compound  case  functional  remark  frozen-fragment dissociation energy for loss of neutral HfF3 [eV]
initially bare amorphous HfO2, then modified (added HF: 15.1 per nm²)  recoil ejection of HfF3 from the surface, kick along the outward normal to the group HfF3 as a whole, which has 3 Hf-F bonds to the surface and whose Hf lies 1.54 Å below the highest atom, 1.19 nm² cell at 0 K  PBEsol on r²SCAN geometries  not checked against measurements; a learned potential made the glass  10.49